Calculated properties

With HSE06 hybrid DFT, we obtain for Zn on C's site in C (Fd-3m) (charge -1, spin 1/2, about C3v symmetry, nucleus: C with 4 C at 1.53 to 1.55 Å, 5.28 Å from the atom with the most spin, mean of 3 alike) a principal ¹³C hyperfine value (smallest in size) of 5.63 MHz, a principal ¹³C hyperfine value (middle in size) of 5.76 MHz, a principal ¹³C hyperfine value (largest in size) of 9.31 MHz and a core-polarization part of the isotropic ¹³C hyperfine coupling of -1.00 MHz.
Calculations on C on O's site next to Zr on Hf's site in HfO2 (Pca21) (charge +1, spin 1/2, on the O site with 4 Hf at a mean 2.18 Å, about C1 symmetry, nucleus: C with 1 O at 1.43 Å, 3 Hf at 2.22 to 2.52 Å and 1 Zr at 2.25 Å, part of the defect and with the most spin) with HSE06 hybrid DFT (remark: the electron may be partly the host's own) yield a principal ¹³C hyperfine value (smallest in size) of -5.35 MHz, a principal ¹³C hyperfine value (middle in size) of -10.2 MHz, a principal ¹³C hyperfine value (largest in size) of 181 MHz and a core-polarization part of the isotropic ¹³C hyperfine coupling of -72.5 MHz.
Calculations on C on N's site next to Zr on Al's site in wurtzite AlN (P63mc) (charge -1, spin 1/2, about Cs symmetry, nucleus: C with 3 Al at 1.89 to 1.91 Å and 1 Zr at 2.14 Å, part of the defect, 2.14 Å from the atom with the most spin) with HSE06 hybrid DFT (remark: rough, as it's sensitive to the k-mesh) yield a principal ¹³C hyperfine value (smallest in size) of -4.75 MHz, a principal ¹³C hyperfine value (middle in size) of -8.71 MHz, a principal ¹³C hyperfine value (largest in size) of -10.5 MHz and a core-polarization part of the isotropic ¹³C hyperfine coupling of -0.20 MHz.
With HSE06 hybrid DFT, we obtain for a B substitutional on C complexed with a Be substitutional on Si in 4H-carborundum (4H polytype, charge -2, spin 1/2, on the hexagonal site of Si and the quasi-cubic site of C, about Cs symmetry, nucleus: C with 4 Si at 1.87 to 1.91 Å, 3.07 Å from the atom with the most spin, mean of 2 alike) a principal ¹³C hyperfine value (smallest in size) of 12.3 MHz, a principal ¹³C hyperfine value (middle in size) of 12.5 MHz, a principal ¹³C hyperfine value (largest in size) of 24.0 MHz and a core-polarization part of the isotropic ¹³C hyperfine coupling of -3.98 MHz.
Calculations on a C substitutional on O complexed with an Y substitutional on Zr in m-zirconium(IV) oxide (charge 0, spin 1/2, on the O site with 3 Zr at a mean 2.09 Å, about C1 symmetry, nucleus: C with 1 O at 1.44 Å, 2 Zr at 2.15 to 2.25 Å and 1 Y at 2.87 Å, part of the defect and with the most spin) with HSE06 hybrid DFT yield a principal ¹³C hyperfine value (smallest in size) of 8.63 MHz, a principal ¹³C hyperfine value (middle in size) of 16.1 MHz, a principal ¹³C hyperfine value (largest in size) of 199 MHz and a core-polarization part of the isotropic ¹³C hyperfine coupling of -71.2 MHz.